K4Na2Si6O15 [C2/c], O vacancy, site 8f at 0.14 0.11 0.62 / r2SCAN with HSE06 band edges (remark: further charges may be stable) / luminescence band width at 300 K for capture of an electron by the defect with charge +1 0.84 eV
KInBr3 [P-3, No. 147], Te-on-Br substitution, site 6g at 0.09 0.39 0.12 / r2SCAN+rVV10 with HSE06 band edges / luminescence band width at 300 K for capture of an electron by the defect with charge 0 0.44 eV